compound; symmetry; system; method; remark; result; experimental value
ordered Cs2N3Br0.5Cl0.5; Cmmm; -; DFT-HSE06; -; theoretical E_gap 5.23 eV; -
ZnMoO4; P2/c; Na substituting for Mo, 1 in 4; DD-r²SCANH; doubtful: the cell may not be fully relaxed; theoretical max. energy gap near EF 0.927 eV; undoped ZnMoO4 (wolframite, P2/c): band gap = 3.22 eV
Na2Cu2ZrS4; C2/m; (010) surface, 5.5 Å film; HSE12s; -; theoretical minimum direct energy gap 1.454 eV; -
CaPt2GeSi; P4/nmm; -; DFT-r2SCAN; -; "unit cell dimension a 4.279 Å; c-axis length 9.869 Å; density 9.757 g/cc; average distance from each atom to its closest neighbor 2.585 Å; minimum distance between any two atoms 2.356 Å"; -